formula	system	functional	remark	oxygen K-edge photoabsorption onset (defined by σ reaching 0.25 Mb) [eV]	intensity-weighted mean energy of the O K-edge absorption (528–548 eV) [eV]	energy position of peak 1 of 2 in the O K-edge X-ray absorption near-edge structure [eV]	O K-edge NEXAFS peak energy (2nd peak out of 2) [eV]
InGaZnO₄ quenched into the amorphous state at 270 K ps⁻¹	O atom (neighbours Ga at 1.82 Å (which has 4 O), Ga at 1.87 Å (5 O), In at 2.17 Å (6 O)), no defects, quench no. 2, restructured to lower energy, spectral broadening 1 eV, energy calibration based on the experimental peak position of ZnO	r2SCAN with half a core hole	such values missed their lab check; a learned potential made the glass	532.57	538.84	536.9	542.7